At the DFT-r2SCAN level, TiN (space group Fm-3m) (in tension along [221], other stresses relaxed) shows a length of the most stretched Ti–N bond at 12.5% tensile strain of 2.216 Å.